Relaxed structures from a DFT study of these cases:
- P on Si's site with added H near the interface of SiO2 on the polar faces of 4H-SiC
- P on Si's site near the interface of SiO2 on the polar faces of 4H-SiC

They can include metastable forms and reference structures, such as a clean host or a free molecule. Learned potentials proposed many of the starting structures, and made any amorphous part.

A periodic cell (C91H9O63PSi119, charge +2), relaxed in HSE06:
283
Lattice="11.0972 0 0 -0.4268 11.089 0 -0.8096 0.6209 25.9901" pbc="T T T"
C 4.056 4.628 0.501
C 3.164 7.619 0.626
C 7.968 1.048 0.728
C 4.936 1.631 0.657
C 0.973 5.292 0.714
C 6.16 6.86 0.72
C 8.275 9.024 0.72
C 10.856 0.117 0.767
C 1.891 2.376 0.766
C 10.021 3.044 0.79
C 7.034 3.884 0.777
C 9.19 6.061 0.825
C 0.187 8.287 0.804
C 5.304 9.816 0.78
C 2.32 10.556 0.767
Si 3.63 2.893 1.232
Si 2.753 5.846 1.16
Si 7.033 10.335 1.247
Si 5.727 5.117 1.27
Si 4.865 8.084 1.312
Si 1.9 8.816 1.342
Si 1.464 0.659 1.381
Si 6.596 2.171 1.351
Si 0.612 3.573 1.38
Si 8.745 4.302 1.371
Si -0.21 6.577 1.418
Si 7.853 7.319 1.354
Si 9.99 9.506 1.357
Si 4.034 11.042 1.363
Si 9.638 1.362 1.494
C 2.754 5.837 3.126
C 6.597 2.152 3.245
C 3.62 2.892 3.167
C 8.749 4.337 3.246
C 5.711 5.097 3.175
C 4.86 8.069 3.2
C 1.905 8.801 3.24
C 10.012 9.537 3.242
C 7.036 10.332 3.172
C 4.037 11.033 3.249
C 1.474 0.667 3.266
C 9.606 1.385 3.336
C 0.624 3.603 3.264
C -0.198 6.557 3.273
C 7.878 7.316 3.318
Si 5.302 3.375 3.842
Si 2.345 4.119 3.82
Si 7.416 5.508 3.784
Si 4.445 6.336 3.812
Si 9.669 7.825 3.822
Si 6.535 8.63 3.771
Si 6.168 0.436 3.863
Si 3.187 1.176 3.859
Si 0.216 1.891 3.921
Si 8.303 2.621 3.891
Si 10.455 4.834 3.877
Si 1.512 7.066 3.852
Si 3.6 9.309 3.867
Si 0.63 10.032 3.88
Si 8.729 10.753 3.89
Si 7.868 7.316 5.636
C 5.315 3.379 5.748
C 2.347 4.121 5.736
C 7.429 5.552 5.689
C 4.452 6.34 5.723
C 9.617 7.816 5.718
C 6.565 8.589 5.683
C 6.178 0.412 5.761
C 3.189 1.167 5.764
C 0.205 1.894 5.798
C 8.302 2.64 5.784
C 10.445 4.846 5.763
C 1.485 7.067 5.761
C 3.611 9.296 5.767
C 0.621 10.025 5.779
C 8.726 10.754 5.776
Si 1.488 0.666 6.408
Si 9.586 1.398 6.389
Si 6.588 2.137 6.383
Si 3.614 2.886 6.392
Si 0.649 3.62 6.38
Si 8.741 4.369 6.357
Si 5.714 5.109 6.36
Si 2.759 5.836 6.386
Si -0.225 6.564 6.356
Si 4.88 8.054 6.373
Si 1.907 8.795 6.395
Si 10.009 9.543 6.399
Si 7.028 10.28 6.4
Si 4.041 11.022 6.398
H 7.838 7.403 7.411
C 5.728 5.116 8.245
C 1.485 0.668 8.296
C 9.576 1.402 8.26
C 6.595 2.131 8.264
C 3.619 2.882 8.289
C 0.65 3.627 8.259
C 8.746 4.428 8.265
C 2.75 5.844 8.283
C -0.277 6.569 8.265
C 4.912 8.056 8.27
C 1.905 8.785 8.284
C 10.01 9.536 8.286
C 7.026 10.258 8.293
C 4.044 11.015 8.293
C 7.91 7.295 8.479
Si 7.88 0.917 8.931
Si 1.919 2.396 8.937
Si 10.062 3.103 8.868
Si 6.978 3.863 8.858
Si 4.027 4.601 8.931
Si 1.059 5.329 8.932
P 9.187 6.093 8.876
Si 3.194 7.563 8.931
Si 0.196 8.317 8.925
Si 5.314 9.781 8.942
Si 2.336 10.521 8.929
Si -0.655 11.277 8.921
Si 4.887 1.65 8.956
Si 6.13 6.807 8.964
Si 8.324 9.087 8.986
C 9.173 6.098 10.644
C 10.058 3.086 10.717
C 6.982 3.845 10.696
C 7.881 0.92 10.835
C 1.911 2.409 10.836
C 4.042 4.606 10.831
C 1.057 5.338 10.826
C 6.156 6.823 10.829
C 3.197 7.566 10.829
C 0.193 8.293 10.801
C 8.305 9.056 10.845
C 5.315 9.779 10.84
C 2.331 10.521 10.81
C -0.663 11.272 10.806
C 4.882 1.647 10.876
Si 8.73 4.321 11.113
Si 1.478 0.674 11.424
Si 5.767 5.083 11.426
Si -0.232 6.56 11.418
Si 7.873 7.307 11.417
Si 1.904 8.8 11.437
Si 10.025 9.55 11.433
Si 9.591 1.417 11.476
Si 6.604 2.156 11.472
Si 3.604 2.897 11.52
Si 0.61 3.615 11.479
Si 2.774 5.842 11.472
Si 4.896 8.064 11.501
Si 7.017 10.287 11.476
Si 4.024 10.995 11.5
C 8.745 4.348 12.826
C 1.48 0.677 13.272
C 5.821 5.076 13.289
C -0.285 6.529 13.299
C 7.911 7.262 13.292
C 1.882 8.794 13.302
C 10.026 9.559 13.285
C 9.587 1.452 13.439
C 6.624 2.177 13.393
C 0.567 3.624 13.416
C 2.788 5.857 13.366
C 4.922 8.054 13.425
C 7.021 10.282 13.35
C 4.022 10.978 13.413
C 3.585 2.921 13.471
Si 7.64 5.432 13.813
Si 8.36 2.881 13.886
Si 10.2 4.788 13.861
Si 4.558 6.295 13.947
Si 1.427 7.07 13.907
Si 9.604 7.816 13.865
Si 0.627 10.048 13.905
Si 6.168 0.43 13.992
Si 3.164 1.146 13.978
Si 0.231 1.87 14.01
Si 5.35 3.41 13.986
Si 6.668 8.526 13.981
Si 8.733 10.774 13.954
Si 2.249 4.195 14.059
Si 3.557 9.214 14.059
C 8.726 4.404 15.142
H 1.248 7.135 15.351
O 9.547 7.938 15.487
O 0.678 10.218 15.54
O 6.052 0.447 15.598
O 2.954 1.029 15.601
O 5.515 3.627 15.607
O 4.8 6.155 15.564
O 7.006 8.549 15.599
O 8.741 10.505 15.575
O 0.435 1.658 15.659
O 1.981 4.488 15.662
O 3.318 8.932 15.663
Si 8.496 8.996 16.15
Si 1.534 0.546 16.241
H 8.71 4.44 16.227
Si 5.18 4.908 16.544
H 10.406 1.792 17.122
Si 2.387 5.133 17.108
O 2.433 6.747 17.085
Si 3.069 8.242 17.133
Si 6.219 0.745 17.169
O 7.454 1.768 17.325
O 3.865 4.563 17.406
O 6.262 5.273 17.673
O 8.757 8.939 17.71
O 4.888 1.455 17.767
O 4.528 8.184 17.804
O 1.227 11.494 17.834
O 6.068 10.395 17.865
O 10.015 1.543 17.966
O 2.07 9.096 18.071
O 1.492 4.581 18.33
Si 8.602 2.156 18.395
O 8.708 3.777 18.511
O 8.942 6.475 18.715
Si 5.573 9.064 18.651
Si 8.385 7.979 18.954
Si 1.472 10.316 18.953
O 6.775 8.066 19.051
Si 4.546 2.214 19.163
O 2.984 2.602 19.278
Si 5.872 5.034 19.273
O 5.473 3.483 19.43
Si 8.691 5.069 19.491
Si 1.877 3.702 19.654
H 4.823 5.934 19.742
O 0.058 10.019 19.659
O 8.159 1.458 19.787
O 4.859 9.558 19.997
O 7.22 5.223 20.147
O 0.526 2.997 20.197
O 2.504 10.649 20.175
O 4.946 1.163 20.312
O 9.043 8.587 20.281
O 9.787 4.848 20.649
Si 4.051 10.76 20.681
Si 10.084 9.691 20.82
O 2.429 4.654 20.873
Si 8.67 1.163 21.282
Si -0.517 3.593 21.293
O 9.242 10.977 21.32
O 9.534 2.46 21.742
O 1.05 6.696 21.763
O -0.237 9.023 22.079
O 7.354 0.929 22.221
Si 1.648 5.242 22.167
O 4.52 10.665 22.234
O 0.409 4.217 22.493
Si 0.194 7.639 22.754
Si 5.627 11.517 23.064
O 9.967 6.804 23.225
O 2.535 5.496 23.504
O 5.23 1.553 23.856
O 1.144 7.916 24.049
O 8.817 4.473 24.132
O 4.131 3.697 24.241
O 9.758 2.033 24.328
O 5.08 5.989 24.336
O 3.941 8.185 24.295
O 6.687 8.236 24.306
O 2.389 10.116 24.349
O 6.17 10.647 24.312
O 0.003 11.247 24.348
O 2.626 1.587 24.388
O 8.719 10.368 24.371
Si 9.59 5.883 24.481
Si 3.678 5.169 24.595
Si 4.085 2.199 24.752
Si 5.323 7.512 24.826
Si 2.437 8.56 24.759
Si 7.318 9.666 24.839
Si 1.503 11.322 24.907
Si 9.637 11.632 24.888
Si 8.797 3.122 25.049
O -0.099 5.652 25.301
O 7.446 2.15 25.351
O 8.567 6.777 25.387
H 1.001 3.005 25.661
H 6.251 4.482 25.673
H -0.632 8.865 25.699
H 4.457 10.453 25.678

A periodic cell (C91H9O63PSi119, charge +1, net moment 1 μB), relaxed in HSE06:
283
Lattice="11.0972 0 0 -0.4268 11.089 0 -0.8096 0.6209 25.9901" pbc="T T T"
C 4.051 4.644 0.51
C 3.155 7.634 0.63
C 7.954 1.06 0.737
C 4.927 1.644 0.655
C 0.959 5.309 0.731
C 6.145 6.875 0.708
C 8.263 9.042 0.71
C 10.841 0.123 0.778
C 1.879 2.39 0.77
C 10.004 3.062 0.802
C 7.023 3.902 0.788
C 9.175 6.079 0.814
C 0.172 8.3 0.813
C 5.294 9.828 0.784
C 2.308 10.57 0.767
Si 3.62 2.907 1.235
Si 2.742 5.862 1.171
Si 5.726 5.141 1.295
Si 7.842 7.333 1.349
Si 4.861 8.097 1.327
Si 1.885 8.828 1.345
Si 7.023 10.341 1.265
Si 1.45 0.67 1.385
Si 6.588 2.187 1.356
Si 0.598 3.588 1.389
Si 8.728 4.33 1.395
Si -0.235 6.595 1.44
Si 9.97 9.51 1.381
Si 4.024 11.054 1.363
Si 9.623 1.375 1.504
C 2.741 5.853 3.129
C 6.586 2.167 3.244
C 3.614 2.908 3.166
C 5.719 5.124 3.2
C 7.861 7.334 3.238
C 4.859 8.085 3.211
C 1.892 8.814 3.236
C 7.022 10.332 3.185
C 4.024 11.048 3.244
C 1.46 0.676 3.267
C 9.592 1.399 3.342
C 0.613 3.616 3.271
C 8.727 4.369 3.272
C -0.231 6.581 3.298
C 9.988 9.53 3.266
Si 5.301 3.4 3.841
Si 2.336 4.135 3.818
Si 7.427 5.608 3.85
Si 4.439 6.354 3.817
Si 1.489 7.081 3.849
Si 6.569 8.596 3.812
Si 6.159 0.445 3.857
Si 3.176 1.19 3.854
Si 0.203 1.902 3.92
Si 8.29 2.644 3.891
Si 10.44 4.851 3.885
Si 9.569 7.814 3.884
Si 3.592 9.32 3.859
Si 0.607 10.035 3.878
Si 8.713 10.76 3.895
C 5.308 3.396 5.745
C 2.343 4.133 5.733
C 4.447 6.357 5.726
C 6.552 8.604 5.701
C 6.156 0.44 5.751
C 3.175 1.184 5.76
C 0.195 1.9 5.796
C 8.295 2.647 5.782
C 10.445 4.851 5.772
C 7.437 5.615 5.754
C 1.484 7.078 5.755
C 9.566 7.812 5.779
C 3.585 9.319 5.756
C 0.607 10.035 5.775
C 8.711 10.761 5.779
Si 8.732 4.379 6.347
Si -0.229 6.579 6.34
Si 7.815 7.376 6.309
Si 1.477 0.671 6.4
Si 9.577 1.397 6.381
Si 6.579 2.156 6.374
Si 3.612 2.9 6.383
Si 0.648 3.624 6.373
Si 5.723 5.124 6.355
Si 2.763 5.848 6.377
Si 4.86 8.088 6.357
Si 1.891 8.806 6.386
Si 9.998 9.538 6.394
Si 6.995 10.303 6.384
Si 4.025 11.04 6.384
C 5.739 5.13 8.242
C -0.157 6.552 8.242
C 7.661 7.524 8.154
C 1.479 0.662 8.292
C 9.584 1.366 8.255
C 6.591 2.158 8.26
C 3.625 2.888 8.285
C 0.673 3.606 8.254
C 8.781 4.32 8.252
C 2.79 5.838 8.277
C 4.832 8.095 8.256
C 1.879 8.79 8.28
C 9.996 9.523 8.281
C 6.985 10.332 8.279
C 4.025 11.034 8.284
H 8.401 6.788 8.468
Si 7.87 0.942 8.918
Si 4.889 1.659 8.942
Si 1.933 2.383 8.927
Si 10.093 3.04 8.863
Si 6.988 3.879 8.851
Si 4.053 4.604 8.921
Si 1.126 5.3 8.926
Si 6.085 6.868 8.879
Si 3.166 7.573 8.918
Si 0.182 8.309 8.917
Si 8.261 9.119 8.893
Si 5.291 9.802 8.918
Si 2.328 10.52 8.916
Si -0.658 11.249 8.911
P 9.616 5.693 9.014
C 10.071 3.061 10.718
C 6.992 3.843 10.693
C 9.209 6.065 10.662
C 7.884 0.92 10.826
C 1.921 2.397 10.831
C 4.053 4.601 10.826
C 1.08 5.324 10.827
C 6.164 6.827 10.768
C 3.195 7.56 10.821
C 0.193 8.276 10.797
C 8.299 9.046 10.78
C 5.31 9.782 10.821
C 2.331 10.514 10.803
C -0.659 11.258 10.8
C 4.887 1.645 10.869
Si 8.737 4.282 11.127
Si 7.877 7.305 11.348
Si 1.48 0.664 11.413
Si 5.779 5.091 11.396
Si -0.201 6.546 11.437
Si 1.905 8.793 11.426
Si 10.017 9.533 11.4
Si 7.018 10.278 11.44
Si 9.595 1.398 11.47
Si 6.608 2.152 11.462
Si 3.611 2.893 11.509
Si 0.622 3.602 11.473
Si 2.789 5.836 11.467
Si 4.902 8.061 11.466
Si 4.025 10.992 11.485
C 8.755 4.327 12.835
C 7.922 7.253 13.241
C 1.484 0.668 13.265
C 5.83 5.076 13.268
C -0.269 6.516 13.311
C 1.885 8.787 13.294
C 10.024 9.547 13.261
C 7.027 10.272 13.322
C 9.59 1.44 13.438
C 6.629 2.17 13.386
C 0.575 3.613 13.415
C 2.799 5.851 13.365
C 4.928 8.047 13.398
C 4.026 10.972 13.402
C 3.592 2.914 13.466
Si 7.647 5.429 13.793
Si 9.606 7.805 13.838
Si 8.362 2.867 13.892
Si 10.209 4.777 13.864
Si 4.569 6.292 13.929
Si 1.44 7.065 13.909
Si 6.676 8.515 13.941
Si 0.626 10.038 13.888
Si 8.734 10.76 13.934
Si 6.175 0.419 13.973
Si 3.168 1.137 13.967
Si 0.235 1.859 14.002
Si 5.357 3.409 13.968
Si 3.565 9.207 14.04
Si 2.257 4.188 14.053
C 8.729 4.404 15.143
H 1.268 7.137 15.353
O 9.542 7.92 15.463
O 0.672 10.206 15.527
O 6.068 0.431 15.583
O 2.957 1.014 15.592
O 5.525 3.63 15.591
O 4.811 6.158 15.55
O 7.005 8.528 15.564
O 3.33 8.924 15.649
O 8.737 10.488 15.557
O 0.437 1.648 15.655
O 1.988 4.482 15.659
Si 8.491 8.977 16.123
Si 1.535 0.532 16.226
H 8.707 4.448 16.228
Si 5.191 4.91 16.526
H 10.41 1.772 17.112
Si 2.399 5.128 17.101
O 2.445 6.742 17.082
Si 3.077 8.238 17.118
Si 6.224 0.737 17.152
O 7.457 1.761 17.317
O 3.879 4.562 17.394
O 4.891 1.452 17.744
O 6.271 5.274 17.659
O 8.749 8.92 17.685
O 4.533 8.181 17.796
O 1.227 11.485 17.822
O 6.07 10.391 17.859
O 10.017 1.534 17.959
O 2.076 9.091 18.057
O 1.507 4.582 18.328
Si 8.605 2.148 18.388
O 8.712 3.771 18.501
Si 5.576 9.061 18.646
O 8.945 6.466 18.706
Si 8.386 7.97 18.938
Si 1.476 10.31 18.942
O 6.777 8.06 19.044
Si 4.552 2.209 19.142
O 2.993 2.603 19.27
Si 5.878 5.028 19.257
O 5.483 3.475 19.407
Si 8.695 5.06 19.485
Si 1.887 3.703 19.654
H 4.827 5.924 19.727
O 0.064 10.013 19.651
O 8.163 1.458 19.781
O 4.862 9.551 19.992
O 7.223 5.215 20.136
O 0.535 2.996 20.19
O 2.51 10.646 20.16
O 4.955 1.155 20.285
O 9.049 8.583 20.259
O 9.789 4.837 20.641
Si 4.056 10.758 20.673
Si 10.087 9.684 20.812
O 2.435 4.654 20.875
Si 8.669 1.158 21.279
Si -0.51 3.586 21.291
O 9.237 10.968 21.304
O 9.545 2.449 21.734
O 1.05 6.692 21.761
O -0.239 9.014 22.068
O 7.347 0.935 22.208
Si 1.652 5.242 22.172
O 4.517 10.677 22.224
O 0.415 4.21 22.487
Si 0.193 7.634 22.758
Si 5.62 11.532 23.063
O 9.969 6.796 23.22
O 2.529 5.498 23.509
O 5.216 1.573 23.836
O 1.142 7.921 24.045
O 8.82 4.475 24.129
O 4.123 3.71 24.244
O 9.746 2.045 24.341
O 5.069 6.006 24.325
O 3.927 8.198 24.284
O 6.67 8.258 24.3
O 2.368 10.127 24.346
O 6.159 10.666 24.305
O 2.621 1.595 24.384
O 8.706 10.387 24.358
O -0.01 11.265 24.351
Si 9.584 5.888 24.488
Si 3.675 5.183 24.61
Si 4.077 2.212 24.756
Si 5.309 7.528 24.828
Si 2.429 8.572 24.768
Si 7.307 9.685 24.843
Si 1.491 11.335 24.913
Si 9.623 11.641 24.903
Si 8.786 3.135 25.065
O -0.108 5.674 25.312
O 7.433 2.163 25.355
O 8.551 6.777 25.374
H 0.987 3.019 25.666
H 6.245 4.511 25.684
H -0.659 8.873 25.709
H 4.452 10.462 25.681

A periodic cell (C91H9O63PSi119, charge +1, net moment 1 μB), relaxed in HSE06:
283
Lattice="11.0972 0 0 -0.4268 11.089 0 -0.8096 0.6209 25.9901" pbc="T T T"
C 4.059 4.634 0.51
C 3.167 7.625 0.635
C 7.963 1.048 0.744
C 4.935 1.634 0.658
C 0.968 5.301 0.728
C 6.153 6.864 0.71
C 8.272 9.033 0.71
C 10.85 0.116 0.778
C 1.887 2.383 0.769
C 10.013 3.052 0.803
C 7.031 3.891 0.789
C 9.183 6.069 0.811
C 0.182 8.292 0.814
C 5.305 9.818 0.792
C 2.318 10.562 0.77
Si 3.628 2.898 1.236
Si 2.751 5.852 1.17
Si 5.733 5.13 1.295
Si 7.851 7.323 1.347
Si 4.875 8.086 1.336
Si 1.896 8.82 1.347
Si 7.033 10.327 1.277
Si 1.46 0.664 1.384
Si 6.596 2.176 1.359
Si 0.607 3.58 1.389
Si 8.736 4.32 1.394
Si -0.226 6.586 1.437
Si 9.98 9.503 1.379
Si 4.034 11.044 1.368
Si 9.633 1.367 1.507
C 2.751 5.842 3.127
C 6.595 2.152 3.248
C 3.621 2.898 3.168
C 5.725 5.111 3.2
C 7.872 7.319 3.234
C 4.878 8.072 3.225
C 1.906 8.805 3.239
C 7.033 10.312 3.201
C 4.035 11.037 3.25
C 1.47 0.672 3.265
C 9.601 1.391 3.344
C 0.62 3.61 3.27
C 8.735 4.359 3.27
C -0.222 6.572 3.294
C 9.998 9.524 3.264
Si 5.308 3.387 3.843
Si 2.343 4.125 3.82
Si 7.434 5.595 3.846
Si 4.446 6.341 3.821
Si 1.497 7.07 3.844
Si 6.592 8.571 3.836
Si 6.171 0.429 3.864
Si 3.186 1.18 3.857
Si 0.212 1.897 3.922
Si 8.298 2.637 3.893
Si 10.446 4.844 3.885
Si 9.578 7.806 3.874
Si 3.608 9.308 3.866
Si 0.62 10.029 3.872
Si 8.725 10.753 3.9
C 5.312 3.38 5.746
C 2.345 4.123 5.735
C 7.437 5.595 5.745
C 4.452 6.343 5.73
C 1.5 7.061 5.745
C 6.593 8.562 5.749
C 6.172 0.417 5.759
C 3.187 1.174 5.762
C 0.202 1.9 5.798
C 8.298 2.642 5.784
C 10.443 4.847 5.769
C 9.567 7.807 5.757
C 3.615 9.304 5.762
C 0.627 10.048 5.764
C 8.72 10.762 5.782
Si 7.865 7.319 6.344
Si 1.486 0.677 6.402
Si 9.58 1.401 6.383
Si 6.585 2.139 6.375
Si 3.614 2.891 6.385
Si 0.644 3.628 6.375
Si 8.728 4.373 6.353
Si 5.723 5.109 6.354
Si 2.764 5.837 6.38
Si -0.227 6.579 6.353
Si 4.885 8.064 6.369
Si 1.913 8.8 6.385
Si 10.009 9.541 6.393
Si 7.016 10.279 6.395
Si 4.039 11.027 6.39
H 0.213 8.312 7.021
C 5.718 5.113 8.241
C 1.481 0.672 8.293
C 9.572 1.411 8.257
C 6.591 2.133 8.259
C 3.615 2.886 8.286
C 0.648 3.627 8.257
C 8.741 4.423 8.262
C 2.744 5.846 8.281
C -0.282 6.549 8.275
C 7.909 7.29 8.254
C 4.902 8.06 8.266
C 1.924 8.795 8.293
C 9.998 9.559 8.293
C 7.016 10.271 8.288
C 4.039 11.023 8.287
Si 6.973 3.865 8.843
P 9.157 6.11 8.829
Si 7.877 0.918 8.92
Si 4.884 1.655 8.944
Si 1.915 2.399 8.928
Si 10.056 3.111 8.858
Si 4.023 4.606 8.922
Si 1.052 5.328 8.925
Si 6.157 6.818 8.899
Si 3.198 7.562 8.925
Si 0.191 8.318 8.906
Si 8.304 9.058 8.916
Si 5.309 9.784 8.926
Si 2.336 10.53 8.923
Si -0.663 11.286 8.914
C 9.156 6.109 10.61
C 10.055 3.091 10.71
C 6.977 3.845 10.685
C 7.878 0.923 10.825
C 1.908 2.412 10.831
C 4.037 4.609 10.824
C 1.053 5.34 10.821
C 6.163 6.828 10.784
C 3.194 7.566 10.824
C 0.191 8.297 10.79
C 8.296 9.044 10.798
C 5.308 9.784 10.826
C 2.327 10.527 10.806
C -0.668 11.278 10.8
C 4.878 1.651 10.868
Si 8.725 4.332 11.087
Si 1.473 0.678 11.414
Si 5.767 5.091 11.396
Si -0.244 6.564 11.39
Si 7.868 7.308 11.384
Si 1.9 8.802 11.422
Si 10.014 9.548 11.4
Si 7.016 10.283 11.445
Si 9.586 1.422 11.461
Si 6.601 2.159 11.456
Si 3.6 2.901 11.508
Si 0.606 3.619 11.468
Si 2.768 5.843 11.462
Si 4.898 8.063 11.471
Si 4.021 10.999 11.487
C 8.742 4.356 12.804
C 1.476 0.68 13.264
C 5.817 5.083 13.267
C -0.293 6.533 13.277
C 7.905 7.267 13.265
C 1.877 8.797 13.291
C 10.016 9.562 13.261
C 7.02 10.282 13.326
C 9.582 1.457 13.428
C 6.621 2.181 13.379
C 0.562 3.627 13.409
C 2.783 5.859 13.359
C 4.92 8.056 13.403
C 4.019 10.981 13.404
C 3.582 2.923 13.463
Si 10.194 4.795 13.841
Si 7.636 5.439 13.789
Si 9.596 7.819 13.838
Si 8.356 2.888 13.865
Si 4.555 6.3 13.927
Si 1.418 7.073 13.889
Si 0.618 10.049 13.886
Si 8.727 10.776 13.932
Si 6.169 0.432 13.971
Si 3.16 1.148 13.967
Si 0.225 1.873 13.998
Si 5.348 3.417 13.965
Si 2.245 4.197 14.048
Si 6.664 8.528 13.955
Si 3.554 9.216 14.039
C 8.719 4.412 15.121
H 1.233 7.134 15.334
O 4.799 6.163 15.547
O 9.541 7.938 15.464
O 0.667 10.216 15.526
O 6.063 0.447 15.581
O 2.949 1.026 15.592
O 5.516 3.635 15.589
O 7 8.549 15.577
O 3.32 8.934 15.648
O 8.735 10.505 15.556
O 0.428 1.658 15.651
O 1.981 4.486 15.656
Si 8.491 8.995 16.125
Si 1.526 0.543 16.225
H 8.7 4.446 16.206
Si 5.183 4.916 16.523
H 10.4 1.779 17.102
Si 2.391 5.136 17.096
O 2.434 6.751 17.072
Si 3.069 8.245 17.116
Si 6.218 0.748 17.151
O 7.451 1.77 17.322
O 3.87 4.571 17.393
O 4.885 1.461 17.743
O 6.265 5.279 17.655
O 8.753 8.935 17.687
O 4.526 8.187 17.793
O 1.22 11.491 17.82
O 6.062 10.4 17.855
O 10.013 1.543 17.953
O 2.07 9.097 18.058
O 1.501 4.591 18.327
Si 8.603 2.157 18.388
O 8.71 3.779 18.501
Si 5.571 9.068 18.64
O 8.943 6.476 18.706
Si 8.385 7.981 18.936
Si 1.472 10.317 18.94
O 6.774 8.069 19.036
Si 4.546 2.217 19.141
O 2.986 2.608 19.267
Si 5.873 5.037 19.253
O 5.476 3.484 19.407
Si 8.692 5.069 19.483
Si 1.882 3.71 19.65
H 4.823 5.935 19.723
O 0.062 10.018 19.655
O 8.167 1.463 19.782
O 4.86 9.558 19.988
O 7.218 5.225 20.132
O 0.529 3.005 20.187
O 2.507 10.654 20.158
O 4.952 1.163 20.285
O 9.043 8.592 20.261
O 9.784 4.846 20.642
Si 4.054 10.765 20.669
Si 10.086 9.687 20.815
O 2.435 4.657 20.872
Si 8.672 1.163 21.28
Si -0.513 3.594 21.29
O 9.242 10.974 21.31
O 9.543 2.457 21.736
O 1.059 6.697 21.764
O -0.241 9.013 22.07
O 7.35 0.936 22.209
Si 1.655 5.244 22.172
O 4.518 10.681 22.22
O 0.414 4.217 22.485
Si 0.198 7.635 22.761
Si 5.624 11.528 23.062
O 9.977 6.79 23.221
O 2.535 5.493 23.509
O 5.225 1.567 23.844
O 1.146 7.921 24.05
O 8.828 4.465 24.13
O 4.126 3.701 24.245
O 9.756 2.036 24.339
O 5.077 5.996 24.326
O 3.934 8.188 24.285
O 6.677 8.248 24.304
O 6.164 10.654 24.299
O 2.627 1.588 24.387
O 2.382 10.12 24.351
O 8.712 10.38 24.359
O -0.001 11.253 24.354
Si 9.593 5.878 24.486
Si 3.68 5.175 24.609
Si 4.083 2.204 24.759
Si 5.316 7.518 24.83
Si 2.438 8.565 24.771
Si 7.313 9.678 24.843
Si 1.5 11.326 24.916
Si 9.631 11.633 24.902
Si 8.795 3.124 25.066
O -0.098 5.663 25.31
O 7.446 2.144 25.361
O 8.561 6.768 25.373
H 0.996 3.014 25.664
H 6.251 4.497 25.685
H -0.645 8.868 25.71
H 4.466 10.45 25.69
